Compound	Symmetry	System	Method	Remark	Density of states within about 0.4 eV of the Fermi level [states/eV per atom]
W2N3	P63/mmc	-	DFT-LDA	-	0.407
intermetallic Pd3Cu3Sn2	Pmm2	neutral V_Pd (site 2 of 2), 32-atom host supercell	r2SCAN meta-GGA	-	0.348
Ba4RhO6	I4/mmm	neutral O vacancy (next to 1 Rh), 33-atom cell	HSEsol	doubtful: the run may have ended in a false, metastable or unconverged electronic or spin state	0.137
La2BiTe (lanthanum bismuth telluride)	I4_1/amd	-	HSE06 hybrid DFT	-	0.395
intermetallic HfTa5Mo6	Immm	neutral V_Ta (site 3 of 3), 24-atom host supercell	r2SCAN meta-GGA	-	0.953
Sr3CaAl8	P3m1	neutral N interstitial, 36-atom cell	LAK	-	0.420
Ir3RhAl6	P3m1	neutral Al vacancy (site 1 of 6), 30-atom cell	HSE06 hybrid DFT	-	0.354
HfTe3	P21/m	Bi substituting for Hf, 1 in 8	HSE06 hybrid DFT	-	0.264